With PBEsol, we obtain for Zn2GeSiAs4 (I-42m, no. 121) a lowest optical-branch frequency at the BZ center (negative for an imaginary mode) of 70.21 cm^-1, a mean κ_lat (T = 300 K) of 18.71 W m⁻¹ K⁻¹, a phonon thermal conductivity perpendicular to the c-axis at 300 K of 20.01 W m⁻¹ K⁻¹, a κL,c(300 K) of 16.12 W m⁻¹ K⁻¹ and a mean κ_lat of the monoisotopic crystal at T = 300 K of 19.43 W m⁻¹ K⁻¹.

With LMBJ, we obtain for PbCdZn6Se8 (P-42m, no. 111) a direction-averaged hole mass mh (harmonic mean) of 0.869 m_e.